Simulation summary

Within r2SCAN+rVV10, Zn3GaSbTe3 (#25) (temperature: 300, grain: 50) is found to have a phonon thermal conductivity κph in the direction where it is highest, from the Boltzmann equation with r2SCAN at room temperature of 14.31 W m⁻¹ K⁻¹, an isotope-pure κph at room temperature, averaged over directions (BTE, r2SCAN) of 13.56 W m⁻¹ K⁻¹, a four-phonon scattering rate of heat-carrying phonons normalized to their total rate at room temperature (Boltzmann equation, r2SCAN functional) of 15.2 %, a MFP below which phonons contribute 50% of κ_lat at room temperature (r²SCAN, BTE) of 239.2 nm, a r2SCAN-BTE κl ∥ a at room temperature of 14.31 W m⁻¹ K⁻¹ and a lattice thermal conductivity along the b axis at room temperature (BTE, r2SCAN) of 13.18 W m⁻¹ K⁻¹.